GLLB-SC predicts that tetragonal MgSrF4 [P4/nmm] (remark: doubtful) has a hole eff. mass (directional harmonic avg.) of 1.623 m_0.
HSE06@PBE predicts that monoclinic Sn2OH2 [C2/m] ((010)-plane biaxial strain: -0.75%) (remark: doubtful: the step to a band edge, which was taken from another method's bands, may not hold here) has a calculated electronic band gap of 0.79 eV.
PBEsol gives ZrSnGe4Si2O16 [Cm] (-1.6% uniaxial strain along [001]) a conduction-band effective mass of 0.32 m_0.
MACE-MPA-0 (machine-learned potential) predicts that Ba2TiReO6 [Fm-3m] has a bulk elastic modulus of 163 GPa.
LDA gives GaAlAsSb [R3m] a bulk elastic modulus of 64 GPa.
r2SCAN predicts that cubic perovskite ZrBaO3 has an a-axis lattice constant of 4.206 angstrom, a theoretical density of 6.171 g/cc, a mean nearest-neighbour distance of 2.277 angstrom, a shortest Zr nearest-neighbour distance of 2.103 angstrom and a longest Zr bond length in the first coordination shell of 2.103 angstrom. When it is measured, a = 4.185 Å (cubic) and the density is 6.26 g/cm³ (pycnometry).
PBEsol gives trigonal AlInN2 [P3m1] ((0001)-plane biaxial strain: +0.5%) (remark: without LO-TO splitting) a highest optical phonon frequency at Γ of 702 cm-1.
PBEsol predicts that Pb2ZrSnO6 [I4mm] has a conduction-band effective mass of 0.32 m_0.